## zinc blende Si0.5Ge0.5, Ag_Si defect, an ordered alloy, charge +1, spin 1, about Cs symmetry
DD-PBE0 on HSE06 geometries results
net spin magnetization summed over all Ag sites: 0.26 electrons
net spin magnetization summed over all Ge sites: 1.18 electrons
net spin magnetization summed over all Si sites: 0.57 electrons

## C [Fd-3m, no. 227], Ag_C defect, charge +2, spin 1/2, about C3v symmetry
HSE06 results
net spin magnetization summed over all Ag sites: 0.13 electrons
net spin magnetization summed over all C sites: 0.87 electrons